First-principles data

Compound & Symmetry & System & Theory & Remark & Result \\
\hline
Ti3NiPd2Ge3 & Amm2 & - & PET-OMat-S (machine-learned potential) & - & isotropic shear modulus μ (Hill approximation) 57.09 GPa; Young's modulus (Voigt–Reuss–Hill average) 151.9 GPa; maximum zone-centre vibrational frequency of the computational cell 264.0 cm^-1; TiPdGe–TiNiGe mixing energy (P-62m endmembers as reference) 0.040 meV/atom; isotropic Poisson ratio (VRH) 0.331; polycrystalline longitudinal elastic wave velocity v_l 5.423 km s⁻¹ \\
BeSiSb2 & I-42d & - & r2SCAN meta-GGA & - & average volume per atom 24.6 Å3/atom \\
Si6CSn2Ge3 & C2 & biaxial ε_∥ = -1.6%, (001) plane & GGA-PBEsol & - & average volume per atom 20.0 Å3/atom \\
PdTl2F6 & Fm-3m & uniaxial strain ∥ [110]: -1.5% & r2SCAN meta-GGA & - & average volume per atom 17.3 Å3/atom \\
ordered BaS0.25Se0.75 & Cmmm & biaxial ε_∥ = -1.2%, (100) plane & B1WC & - & calculated minimum direct energy gap 2.861 eV \\
MgHg5S2Te4 & P3m1 & - & GGA-PBEsol & without LO-TO splitting & highest-frequency Γ mode without LO–TO splitting 270 cm^-1 \\
ordered In0.25Ga0.5Al0.25As & Pmm2 & - & GGA-PBEsol & - & average volume per atom 24.0 Å3/atom \\
HfW2MoSi4 & Pm & - & r2SCAN meta-GGA & - & mass per unit volume 10.61 g/cm3; mean NN distance 2.520 angstrom; lattice parameter a 4.833 angstrom; lattice constant b 4.107 angstrom; unit-cell edge length c 5.950 angstrom; lattice parameter β (conventional cell) 91.97 degrees \\
VC & Cmcm & - & HSE06 hybrid DFT & - & electronic density of states near the Fermi level (within about 0.2 eV) 0.325 states/eV per atom; Fermi-surface average of v_F 6.627 10⁵ m/s \\
NaBrCl2 & P6_3/mmc & - & HISS & - & calculated E_gap 3.84 eV \\
Pb3GeO8 & R-3 & - & HSE06 hybrid DFT & - & calculated E_gap 0.41 eV \\
Hf2IrPtCu2Al2 & P-4m2 & - & GGA-PBEsol & - & electronic density of states near the Fermi level (within about 0.2 eV) 0.500 states/eV per atom \\
Hf4AsPTe4 & C2/m & - & rVV10 & - & average volume per atom 26.0 Å3/atom \\
MgHgZnS3 & Cm & - & r2SCAN meta-GGA & - & E_f -0.95 eV per atom \\
Mg3TaNb2N6 & C2/m & - & GGA-PBEsol & - & electronic density of states near the Fermi level (within about 0.4 eV) 0.321 states/eV per atom; MgTaN2–MgNbN2 mixing energy (R-3m endmembers as reference) -4.116 meV/atom \\
HgSnCl6 & R-3 & - & SevenNet-l3i5 (machine-learned potential) & - & E_f -0.77 eV per atom \\